Calculated properties

formula & symmetry & case & method & remark & result \\
\hline
clean (010) surface of β-Ga$_{2}$O$_{3}$ & - & Ga atom (in C2H6Ga; bonded to 2 C, and to 2 O of the surface) of reacted GaMe3 (split into C2H6Ga (on O) and CH3 (on Ga)), surface coverage 0.73 nm⁻² & r2SCAN ΔSCF on r2SCAN+rVV10 geometries & its lab check passed, but had no case like this; the surface is metastable, as it has a lower form; its calibration, in a metal, may not carry over; other products may be lower & Ga 2p3/2 core ionization energy (relative to the vacuum level of the surface with no adsorbate, calibrated using one experimental peak) 1122.91 eV \\
Ru(acac)3(ads) → Ru(acac)2(ads) + acac(ads) on NH-precovered Ru(0001) (5.7 NH/nm²) & - & 1.59 nm² cell, acac: acetylacetonate & rev-vdW-DF2 & this method missed its lab check on clean surfaces' barriers; the barrier may be far too high, as the path may not begin at the reactant's lowest pose; DFT didn't follow the whole path & activation energy from the adsorbed reactant 0.71 eV \\
amorphous oxide with a metal composition of In:Ga:Zn = 1:2:1 & - & O atom (bonded to 3 In and 1 Ga at 2.07 to 2.19 Å), quenched, defect-free, sample ID 7 & r2SCAN & such values missed their lab check; a learned potential made the glass & ¹⁷O QCC (C_Q) 2.28 MHz; electric field gradient asymmetry parameter 0.78 \\
Zn$_{2}$SiO$_{4}$ (amorphous) & - & reaction Si-O + CH3OH → Si-OCH3 + H-O of one molecule with one Si-O bond, for one 1.58 Å Si–O bond chosen for a low-energy transition state, attacked Si bonded to 4 O, leaving O bonded to 1 Si and 1 Zn with a bond angle of 136° & PBE0-D3(BJ) on r2SCAN+rVV10 geometries & a learned potential made the glass; the attacked bond doesn't fully break & computed Γ–Γ gap of the periodic cell in the product configuration 4.77 eV \\
gaseous TeCl(NCO) & - & name: chloro(isocyanato)tellurium & G0W0@ωB97X-D3(BJ)//ωB97X-D3(BJ) & - & binding energy of occupied level 1 counted down from the HOMO, degenerate levels counted once 8.7 eV \\
HfSiO$_{4}$ & I4$_{1}$/amd & pair made of titanium on the hafnium site and hydrogen at an interstitial site, charge 0, spin 1/2, about C1 symmetry, nucleus: Ti with 8 O at 2.03 to 2.33 Å, part of the defect and with the most spin & HSE06 & not checked against measurements & quadrupole coupling constant eQV_zz/h for titanium-47 71.0 MHz; asymmetry parameter η 0.27 \\
reaction Zr(N(CH3)2)3(Cp)* → Zr(CH3NCH2)(N(CH3)2)2(Cp)* + H* on Al-terminated D023-ZrAl3(110) & - & - & harmonic transition-state theory on rev-vdW-DF2 & this method missed its lab check on barriers & log10 of the forward rate coefficient in s⁻¹ at 200 °C 5.8; log10 of the forward rate coefficient in s⁻¹ at 300 °C 6.8; log10 of the forward rate coefficient in s⁻¹ at 400 °C 7.6; log10 of the reverse rate coefficient in s⁻¹ per surface site at 300 °C, for unit coverages of the reacting species 1.9; log10 of the fraction of gas-phase collisions with the surface that lead to reaction at 300 °C -1.0 \\
bare Mo(110) & - & band of the C-H stretch of CH3 bonded to three Mo (one mode per cell) at the reacting site after the step GaMe3 → GaMe2* + Me*, 1.1 nm² cell & rev-vdW-DF2 & such values missed their lab check in r2SCAN+rVV10; the product may have lower forms & ν̃_harm 2822 1/cm \\